First-principles data

According to DFT-HSE06, NiAgRuCu2Al5 (Cm) (remark: doubtful: the cell and its end members may not have kept one structure) has an energy of mixing from NiAg2Cu2Al5 and NiRu2Cu2Al5 in the Cm structure of -18.25 meV/atom.

At the MACE-MPA-0+D3(BJ) (machine-learned potential) level, the (11-20) surface of LaPtSbO6 (P312) (5.3 Å film) shows a surface energy of 1.45 J/m2.

At the DFT-PBEsol level, Te replacing S (site 4 of 4) in a sheet of Hf₃TiS₄Se₄ (1 in every 12 substituted) shows an electron affinity of 5.33 eV.

According to DFT-HSE06, a neutral Al vacancy (next to 7 Al, 6 Cu and 1 Zr) in ZrCu5Al7 (C2) (26-atom cell, from the pure elements) (remark: doubtful: it includes the strain energy of another functional's geometry) has a formation energy of 1.76 eV.

At the rev-vdW-DF2 level, Pb substituting for Ca in orthorhombic CaZrO3 (Pnma) (1 in 8) shows a computed widest gap near the Fermi level of 3.398 eV and a computed gap between filled and empty levels of 3.398 eV.

At the PET-OMat-S (machine-learned potential) level, Cd replacing Mg in Mg₂AuZn₃ (No. 166) (1 in every 8 substituted) shows a substitution energy of 0.44 eV.

At the DFT-r2SCAN level, the KBiS₂(10-10) surface (No. 164) (14.0 Å thick) shows a surface energy of 0.31 J/m2.

According to DFT-HSE06, the Sc₃Si(001) surface (No. 62) (8.4 Å thick) has a work function of 3.00 eV.

According to PET-OMat-S (machine-learned potential), Cs₂Ca₂AsSb (No. 99) has a volume of 41.1 Å³/atom.

According to MGGAC, a free-standing 2D crystal of Ca₃Cu₂O₄Br₂ (No. 139) (1L) has a density of states within about 0.2 eV of the Fermi level of 0.141 states/eV per atom.

At the DFT-r2SCAN level, a neutral missing Ti atom (site 4 of 4) in Ti₃Ru₂ (No. 123) (supercell of 40 atoms, under ruthenium-rich conditions) shows a formation energy of 2.05 eV.

According to HSE03, Ag₃PTe₄ (No. 31) has a computed band gap of 0.59 eV.